First-principles data

Q: What does r2SCAN give for a-Se0.84Sb0.09As0.07 (remark: a learned potential made the glass)?
A: The ε_s is 11.0.

Task: estimate the r2SCAN+rVV10 result for amorphous La60Si33Hf7 oxide (remark: a learned potential made the glass).
Answer: gravimetric density 5.469 g/cm3, E-modulus 80.7 GPa, cation coordination number (mean) 6.04, bond length (mean) 2.291 Å and formation energy per atom -3.54 eV atom⁻¹

Task: estimate the r2SCAN+rVV10 result for amorphous silicon calcium magnesium boron oxynitride (Si0.55Ca0.18Mg0.18B0.09O0.971N0.416) (remark: a learned potential made the glass).
Answer: bond length (mean) 1.926 Å and formation energy per atom -2.42 eV atom⁻¹

Task: estimate the r2SCAN result for amorphous Sn42Ga31In27 oxide (remark: a learned potential made the glass).
Answer: ε_s 14.2